{"formula": "Nb2VSe4", "sg": "C2/m", "case": "(010) surface, 6.9 Å film", "xc": "GGA-PBEsol", "remark": "not the ground state", "density of states within about 0.2 eV of the Fermi level [states/eV per atom]": 0.600, "spin polarisation near the Fermi level [%]": 43.03, "largest spin moment on one atom [μB]": 2.123}
{"formula": "ScInAl2N4", "sg": "Pmm2", "case": "Cd_Al center (site 1 of 2), 1 out of 8", "xc": "HSE06", "substitution energy [eV]": 5.83}
{"formula": "alpha-Cu3V2O8", "sg": "P-1", "case": "Br_O center (site 2 of 4), 1 out of 16", "xc": "r²SCAN", "mean distance from the doped site to its 3 nearest neighbours [Å]": 2.558, "change in volume per atom [%]": 22.27}
{"formula": "CaMgScIn", "sg": "F-43m", "xc": "r2SCAN+rVV10", "density of states within about 0.4 eV of the Fermi level [states/eV per atom]": 0.606}
{"formula": "Ca3Ag2Zn", "sg": "Cmmm", "case": "(100) surface, 12.8 Å film", "xc": "HSE06", "work function [eV]": 2.86}
{"formula": "Ti8C4NO3", "sg": "R-3m", "xc": "LDA", "density of states within about 0.4 eV of the Fermi level [states/eV per atom]": 0.386}
{"formula": "Hf5In", "sg": "P4/mmm", "xc": "r2SCAN+SOC", "remark": "doubtful: it includes the strain energy of another functional's geometry", "energy of formation [eV per atom]": -0.07}
{"formula": "HfTiNi2SiGe", "sg": "Cm", "xc": "HSE06", "calculated band gap [eV]": 0.86}